Simulation summary

With r2SCAN+rVV10 + harmonic transition-state theory on rescaled r2SCAN geometries and vibrations, we obtain for diffusion of interstitial N in cubic Al₃Sc (Pm3̄m) (p(NH₃) = p(H₂) = 1 bar, assuming a dilute solution and no compound formation) (remark: not checked against measurements; beyond the dilute limit, so only a formal value) a log10 P (permeability in atoms/m/s, T = 100 °C) of 10.1, a log10 P (permeability in atoms/m/s, T = 400 °C) of 16.1 and a log10 P (permeability in atoms/m/s, T = 800 °C) of 19.1.

With PBEsol + harmonic transition-state theory on rescaled r2SCAN geometries and vibrations, we obtain for diffusion of interstitial P in cubic NiAl (Pm3̄m) (p(PH₃) = p(H₂) = 1 bar, assuming a dilute solution and no compound formation) (remark: not checked against measurements) a log10 P (permeability in atoms/m/s, T = 100 °C) of -29.6, a log10 P (permeability in atoms/m/s, T = 400 °C) of -6.1 and a log10 P (permeability in atoms/m/s, T = 800 °C) of 4.9.

Calculations on diffusion of interstitial Cl in cubic CoAl (Pm3̄m) (p(HCl) = p(H₂) = 1 bar, assuming a dilute solution and no compound formation) with r2SCAN + harmonic transition-state theory (remark: not checked against measurements; run without spin, though r2SCAN would give the crystal moments; the small cell strains the interstitial, raising its energy; the small cell strains the saddle, raising its energy) yield a log10 P (permeability in atoms/m/s, T = 100 °C) of -104.4, a log10 P (permeability in atoms/m/s, T = 400 °C) of -50.2 and a log10 P (permeability in atoms/m/s, T = 800 °C) of -25.0.

With RPBE + harmonic transition-state theory on rescaled r2SCAN geometries and vibrations, we obtain for O migration by the interstitial mechanism in Pd2Si (P-62m) (in the fastest direction, along [001], under 1 bar of O2, as if the solution stayed dilute and no compound formed) (remark: not checked against measurements; one saddle of the network is mostly a move of host atoms, with an assumed prefactor; reaching this path from the most stable site may cost more) a log10 P (permeability in atoms/m/s, T = 100 °C) of 6.7, a log10 P (permeability in atoms/m/s, T = 400 °C) of 11.8 and a log10 P (permeability in atoms/m/s, T = 800 °C) of 14.2.

Calculations on F migration by the interstitial mechanism in AuAl2 (Fm-3m) (under 1 bar of F2, as if the solution stayed dilute and no compound formed) with r2SCAN+rVV10 + harmonic transition-state theory on rescaled r2SCAN geometries and vibrations (remark: not checked against measurements; the barrier differs much at the rougher settings that chose the path; in at least one functional the barrier is too small to resolve; beyond the dilute limit, so only a formal value) yield a log10 P (permeability in atoms/m/s, T = 100 °C) of 43.7, a log10 P (permeability in atoms/m/s, T = 400 °C) of 32.6 and a log10 P (permeability in atoms/m/s, T = 800 °C) of 27.5.

Calculations on diffusion of interstitial B in cubic Mo (Im3̄m) (p(B₂H₆) = p(H₂) = 1 bar, assuming a dilute solution and no compound formation) with RPBE + harmonic transition-state theory on rescaled r2SCAN geometries and vibrations (remark: the same calculation in r2SCAN missed its lab check on diffusivities) yield a log10 P (permeability in atoms/m/s, T = 100 °C) of -8.6 and a log10 P (permeability in atoms/m/s, T = 400 °C) of 7.6.

Calculations on diffusion of interstitial H in cubic Ni₃Al (Pm3̄m) (1 × 10⁵ Pa H₂, excl. tunneling, ideal dilute solution assumed with no compound forming) with RPBE + harmonic transition-state theory on rescaled r2SCAN geometries and vibrations (remark: not checked against measurements; run without spin, though r2SCAN would give the crystal moments) yield a log10 P (permeability in atoms/m/s, T = 800 °C) of 16.0.

Calculations on diffusion of interstitial P in cubic W (Im3̄m) (p(PH₃) = p(H₂) = 1 bar, assuming a dilute solution and no compound formation) with RPBE + harmonic transition-state theory on rescaled r2SCAN geometries and vibrations (remark: not checked against measurements; the barrier differs much at the rougher settings that chose the path) yield a log10 P (permeability in atoms/m/s, T = 100 °C) of -57.0, a log10 P (permeability in atoms/m/s, T = 400 °C) of -21.7 and a log10 P (permeability in atoms/m/s, T = 800 °C) of -5.2.

Calculations on diffusion of interstitial O in cubic Ir (Fm3̄m) (p(H₂O) = p(H₂) = 1 bar, assuming a dilute solution and no compound formation) with r2SCAN + harmonic transition-state theory (remark: this method missed its lab check on diffusivities) yield a log10 P (permeability in atoms/m/s, T = 100 °C) of -75.1, a log10 P (permeability in atoms/m/s, T = 400 °C) of -32.5 and a log10 P (permeability in atoms/m/s, T = 800 °C) of -12.6.

Calculations on diffusion of interstitial S in orthorhombic NiSi (Pnma) (in its stable configuration S displaces Ni and occupies its site, along [010], where diffusion is fastest, H₂S and H₂ partial pressures of 1 bar each, dilute limit assumed, compound formation neglected) with r2SCAN + harmonic transition-state theory (remark: not checked against measurements; the small cell strains the saddle, raising its energy; the barrier within one plane is at rougher settings; one saddle of the network is mostly a move of host atoms, with an assumed prefactor; an unconverged hop may be higher; a lower path may have been missed) yield a log10 P (permeability in atoms/m/s, T = 100 °C) of -50.6, a log10 P (permeability in atoms/m/s, T = 400 °C) of -19.4 and a log10 P (permeability in atoms/m/s, T = 800 °C) of -4.9.

With r2SCAN+rVV10 + harmonic transition-state theory on rescaled r2SCAN geometries and vibrations, we obtain for diffusion of interstitial B in cubic Rh (Fm3̄m) (p(B₂H₆) = p(H₂) = 1 bar, assuming a dilute solution and no compound formation) (remark: the same calculation in r2SCAN missed its lab check on diffusivities; beyond the dilute limit, so only a formal value) a log10 P (permeability in atoms/m/s, T = 100 °C) of 1.4, a log10 P (permeability in atoms/m/s, T = 400 °C) of 13.0 and a log10 P (permeability in atoms/m/s, T = 800 °C) of 18.5.

With r2SCAN+rVV10 + harmonic transition-state theory on rescaled r2SCAN geometries and vibrations, we obtain for diffusion of interstitial C in tetragonal TiAl₃ (I4/mmm) (fastest diffusion direction, nearly isotropic, p(CH₄) = p(H₂) = 1 bar, assuming a dilute solution and no compound formation) (remark: not checked against measurements; beyond the dilute limit, so only a formal value) a log10 P (permeability in atoms/m/s, T = 800 °C) of 12.4.

With PBEsol + harmonic transition-state theory on rescaled r2SCAN geometries and vibrations, we obtain for H migration by the interstitial mechanism in Re (P63/mmc) (no tunneling, in the fastest direction, along [001], under 1 bar of H2, as if the solution stayed dilute and no compound formed) (remark: the same calculation in r2SCAN missed its lab check on activation energies) a log10 P (permeability in atoms/m/s, T = 100 °C) of 11.6, a log10 P (permeability in atoms/m/s, T = 400 °C) of 15.0 and a log10 P (permeability in atoms/m/s, T = 800 °C) of 16.5.

With r2SCAN+rVV10 + harmonic transition-state theory on rescaled r2SCAN geometries and vibrations, we obtain for diffusion of interstitial C in orthorhombic TiSi (Pnma) (along the [010] axis of most rapid transport, exposed to CH₄ and H₂ at 1 bar each, treated as a dilute solid solution with no compound precipitation) (remark: not checked against measurements; reaching this path from the most stable site may cost more) a log10 P (permeability in atoms/m/s, T = 100 °C) of -26.6, a log10 P (permeability in atoms/m/s, T = 400 °C) of -2.6 and a log10 P (permeability in atoms/m/s, T = 800 °C) of 8.9.

With r2SCAN + harmonic transition-state theory, we obtain for F migration by the interstitial mechanism in TaN (P-62m) (on the way F takes a site of N and pushes that atom out, in the fastest direction, along [001], under 1 bar each of HF and H2, as if the solution stayed dilute and no compound formed) (remark: not checked against measurements; a lower path may have been missed) a log10 P (permeability in atoms/m/s, T = 100 °C) of -65.5, a log10 P (permeability in atoms/m/s, T = 400 °C) of -28.4 and a log10 P (permeability in atoms/m/s, T = 800 °C) of -11.2.